DFT results

Crystal; Space group; Method; Result
La2MgGeO6; R-3; r²SCAN; conduction-band effective mass 2.01 mₑ
double perovskite Ba2MgTeO6; -; HSE06; "computed smallest valence-to-conduction band separation at the same k-point 4.11 eV; ρ 6.48 g/cm³; decomposition energy ΔE_d (compound minus competing phases) -70 meV/atom"